Simulation summary

Task: estimate the HSE06 result for NaYbIrH6 [F-43m].
Answer: calculated Eg 1.72 eV